Formula, Symmetry, Functional, Result
Ca4PdIn3, "P4/mmm, No. 123", r2SCAN meta-GGA, shortest Ca–Pd distance 3.09 Å; shortest Ca–In distance 3.30 Å
LaRuGa, Pnma, r2SCAN meta-GGA, shortest Ru–Ga distance 2.56 Å; shortest La–Ru distance 2.85 Å
Ta2Fe3Ru, P63/mmc, r2SCAN meta-GGA, nearest-neighbour spacing d(Fe–Fe) 2.35 Å; shortest Fe–Ru distance 2.50 Å; shortest Ta–Ru distance 2.86 Å
NaSr2InCl6, "R3, No. 146", r2SCAN+rVV10, shortest Na–Cl distance 2.82 Å; shortest Sr–Cl distance 2.85 Å; shortest In–Cl distance 3.06 Å